## initially clean Ge(100)-p(2×2) with buckled dimers after adsorption of 3.1 I atoms per nm², reaction HI(g) → I(surface) + 1/2 H2(g), 1.28 nm² cell
r2SCAN+rVV10 results
remark: this method missed its lab check on metals
ΔEr averaged over coverage from 0 to this value: -1.64 eV